| compound | symmetry | functional | result |
|---|---|---|---|
| Pd12Pt5Au | C2/m | DFT (r2SCAN) | volume per atom 15.2 Å³ per atom |
| Mn4GeSe8 | F-43m | hybrid DFT (HSE06) | calculated Eg 0.00 eV |
| K3AgNp2O9 | P-3m1 | r²SCAN shifted to the HSE06 gap | calculated energy difference ΔE (absorption onset minus band gap) 0.56 eV; threshold energy for direct absorption of 10 per micrometer 2.76 eV; linear absorption coefficient (direct transitions, 589 nm) 0.81 per μm; ideal PCE at 0.5 μm absorber thickness (direct transitions only) 11.4 % |
| La5SbS4 | Immm | r²SCAN+rVV10 | DOS at EF 0.52 per eV per atom |